{"compound": "protolytic elimination of HF from MoO2F2 + CH3OH to form MoO2(CH3O)F in the gas phase", "method": "transition-state theory with Eckart tunneling on ωB97M-V//ωB97X-D3(BJ)", "remark": "this method missed its lab check on rates", "log10 of the high-pressure-limit rate constant (cm³ molecule⁻¹ s⁻¹) at 100 °C": -15.8, "log10 of the high-pressure-limit rate constant (cm³ molecule⁻¹ s⁻¹) at 200 °C": -15.5, "log10 of the high-pressure-limit rate constant (cm³ molecule⁻¹ s⁻¹) at 300 °C": -15.3, "log10 of the high-pressure-limit rate constant (cm³ molecule⁻¹ s⁻¹) at 400 °C": -15.1}
{"compound": "ligand-exchange pathway from NbCl5 + SiH2I2 to NbCl4I + SiH2ClI in the gas phase", "method": "transition-state theory with Eckart tunneling on PW6B95-D3(BJ)//ωB97X-D3(BJ)", "remark": "not checked against measurements", "log10 of the high-pressure-limit rate constant (cm³ molecule⁻¹ s⁻¹) at 100 °C": -23.2, "log10 of the high-pressure-limit rate constant (cm³ molecule⁻¹ s⁻¹) at 200 °C": -21.5, "log10 of the high-pressure-limit rate constant (cm³ molecule⁻¹ s⁻¹) at 300 °C": -20.4, "log10 of the high-pressure-limit rate constant (cm³ molecule⁻¹ s⁻¹) at 400 °C": -19.6}
{"compound": "gas-phase reaction Mo(cyclo[CH2CHCHCHCHCHCH])(CO)2 + Si(NH2)4 → MoH(cyclo[CH2CHCHCHCHCHCH])(NHSi(NH2)3)(CO)2", "system": "second reactant: a molecular model of an amino group; surface modeled: silicon nitride", "method": "transition-state theory with Eckart tunneling on PW6B95-D3(BJ)//ωB97X-D3(BJ)", "remark": "not checked against measurements", "log10 of the high-pressure-limit rate constant (cm³ molecule⁻¹ s⁻¹) at 100 °C": -19.1, "log10 of the high-pressure-limit rate constant (cm³ molecule⁻¹ s⁻¹) at 200 °C": -18.3, "log10 of the high-pressure-limit rate constant (cm³ molecule⁻¹ s⁻¹) at 300 °C": -17.8, "log10 of the high-pressure-limit rate constant (cm³ molecule⁻¹ s⁻¹) at 400 °C": -17.4}
{"compound": "ligand-exchange pathway from SiHCl3 + BH3 to SiH2Cl2 + BH2Cl in the gas phase", "method": "transition-state theory with Eckart tunneling on CCSD(T)//ωB97X-D3(BJ)", "remark": "not checked against measurements", "log10 of the high-pressure-limit rate constant (cm³ molecule⁻¹ s⁻¹) at 100 °C": -22.6, "log10 of the high-pressure-limit rate constant (cm³ molecule⁻¹ s⁻¹) at 200 °C": -20.6, "log10 of the high-pressure-limit rate constant (cm³ molecule⁻¹ s⁻¹) at 300 °C": -19.3, "log10 of the high-pressure-limit rate constant (cm³ molecule⁻¹ s⁻¹) at 400 °C": -18.3}
{"compound": "the gas-phase silylation SiH2I2 + SiH4 → SiH3SiHI2 + H2", "method": "transition-state theory with Eckart tunneling on PW6B95-D3(BJ)//ωB97X-D3(BJ)", "remark": "not checked against measurements", "log10 of the high-pressure-limit rate constant (cm³ molecule⁻¹ s⁻¹) at 100 °C": -48.3, "log10 of the high-pressure-limit rate constant (cm³ molecule⁻¹ s⁻¹) at 200 °C": -40.9, "log10 of the high-pressure-limit rate constant (cm³ molecule⁻¹ s⁻¹) at 300 °C": -36.0, "log10 of the high-pressure-limit rate constant (cm³ molecule⁻¹ s⁻¹) at 400 °C": -32.5}
{"compound": "gas-phase abstraction reaction of AlH(CH3)2 with CH3 to give AlH(CH2)(CH3) and CH4", "method": "transition-state theory with Eckart tunneling on PW6B95-D3(BJ)//ωB97X-D3(BJ)", "log10 of the high-pressure-limit rate constant (cm³ molecule⁻¹ s⁻¹) at 100 °C": -17.2, "log10 of the high-pressure-limit rate constant (cm³ molecule⁻¹ s⁻¹) at 200 °C": -16.4, "log10 of the high-pressure-limit rate constant (cm³ molecule⁻¹ s⁻¹) at 300 °C": -15.8, "log10 of the high-pressure-limit rate constant (cm³ molecule⁻¹ s⁻¹) at 400 °C": -15.3}
{"compound": "gas-phase reaction MoOF4 + SiH3OH → Mo(OSiH3)(OH)F4", "system": "second reactant: a molecular model of a lone silanol, in its smallest model; surface modeled: silica", "method": "transition-state theory with Eckart tunneling on PW6B95-D3(BJ)//ωB97X-D3(BJ) (ωB97X-V for some structures)", "remark": "not checked against measurements", "log10 of the high-pressure-limit rate constant (cm³ molecule⁻¹ s⁻¹) at 100 °C": -26.8, "log10 of the high-pressure-limit rate constant (cm³ molecule⁻¹ s⁻¹) at 200 °C": -24.4, "log10 of the high-pressure-limit rate constant (cm³ molecule⁻¹ s⁻¹) at 300 °C": -22.7, "log10 of the high-pressure-limit rate constant (cm³ molecule⁻¹ s⁻¹) at 400 °C": -21.5}
{"compound": "gas-phase ligand exchange via proton transfer TaF5 + (CH3)2NNH2 → Ta(CH3N(CH3)NH)F4 + HF", "method": "transition-state theory with Eckart tunneling on PW6B95-D3(BJ)//ωB97X-D3(BJ)", "remark": "the same calculation in ωB97M-V missed its lab check on rates; the pair may be trapped as a complex", "log10 of the high-pressure-limit rate constant (cm³ molecule⁻¹ s⁻¹) at 100 °C": -15.8, "log10 of the high-pressure-limit rate constant (cm³ molecule⁻¹ s⁻¹) at 200 °C": -15.6, "log10 of the high-pressure-limit rate constant (cm³ molecule⁻¹ s⁻¹) at 300 °C": -15.5, "log10 of the high-pressure-limit rate constant (cm³ molecule⁻¹ s⁻¹) at 400 °C": -15.4}
{"compound": "gas-phase reaction Ru(C2H5)Cp(CO)2 + C6H5OH → Ru(OC6H5)(C2H5)(CO)2 + CpH", "system": "second reactant: a molecular model of a phenolic hydroxyl; surface modeled: an oxidised carbon mask, or a resist", "method": "transition-state theory with Eckart tunneling on r2SCAN-D4//ωB97X-D3(BJ)", "remark": "not checked against measurements; part of the path wasn't followed, so the barrier may be higher", "log10 of the high-pressure-limit rate constant (cm³ molecule⁻¹ s⁻¹) at 100 °C": -28.1, "log10 of the high-pressure-limit rate constant (cm³ molecule⁻¹ s⁻¹) at 200 °C": -25.6, "log10 of the high-pressure-limit rate constant (cm³ molecule⁻¹ s⁻¹) at 300 °C": -23.9, "log10 of the high-pressure-limit rate constant (cm³ molecule⁻¹ s⁻¹) at 400 °C": -22.7}
{"compound": "gas-phase oxidative addition RhCp + Si2H6 → Rh(SiH3)2Cp", "method": "transition-state theory with Eckart tunneling on PBE0-D3(BJ)//ωB97X-D3(BJ)", "remark": "the same calculation in ωB97M-V missed its lab check on rates; in ωB97M-V at 300 °C it's limited by collisions, so only an upper bound; needs a change of spin, so may be far slower; overstated, as the saddle lies below the reactants; may be far slower at low pressure; a path in another spin may be far faster", "log₁₀ k∞ at 100 °C (triplet PES, k∞ in cm³ molec⁻¹ s⁻¹)": -9.5, "log₁₀ k∞ at 200 °C (triplet PES, k∞ in cm³ molec⁻¹ s⁻¹)": -9.4, "log₁₀ k∞ at 300 °C (triplet PES, k∞ in cm³ molec⁻¹ s⁻¹)": -9.4, "log₁₀ k∞ at 400 °C (triplet PES, k∞ in cm³ molec⁻¹ s⁻¹)": -9.4}
{"compound": "reaction RuCl2(CO)3(g) + Si2H6(g) → Ru(SiH3)Cl(CO)3(g) + SiH3Cl(g)", "method": "transition-state theory with Eckart tunneling on r2SCAN-D4//ωB97X-D3(BJ)", "remark": "not checked against measurements; overstated, as the saddle lies below the reactants", "log10 of the high-pressure-limit rate constant (cm³ molecule⁻¹ s⁻¹) at 100 °C": -15.6, "log10 of the high-pressure-limit rate constant (cm³ molecule⁻¹ s⁻¹) at 200 °C": -15.6, "log10 of the high-pressure-limit rate constant (cm³ molecule⁻¹ s⁻¹) at 300 °C": -15.6, "log10 of the high-pressure-limit rate constant (cm³ molecule⁻¹ s⁻¹) at 400 °C": -15.5}
{"compound": "gas-phase reaction of Ti(N(CH3)2)4 with SiH4 to form Ti(N(CH3)2)3(SiH3) and HN(CH3)2", "method": "transition-state theory with Eckart tunneling on r2SCAN-D4//ωB97X-D3(BJ)", "remark": "not checked against measurements", "log10 of the high-pressure-limit rate constant (cm³ molecule⁻¹ s⁻¹) at 100 °C": -30.3, "log10 of the high-pressure-limit rate constant (cm³ molecule⁻¹ s⁻¹) at 200 °C": -26.7, "log10 of the high-pressure-limit rate constant (cm³ molecule⁻¹ s⁻¹) at 300 °C": -24.2, "log10 of the high-pressure-limit rate constant (cm³ molecule⁻¹ s⁻¹) at 400 °C": -22.5}